{"compound": "B2 CuPd", "space_group": "Pm-3m", "method": "r2SCAN meta-GGA", "remark": "doubtful: the cell and its end members may not have kept one structure", "energy of mixing from Pd and Cu in the Fm-3m structure [meV/atom]": -134.9}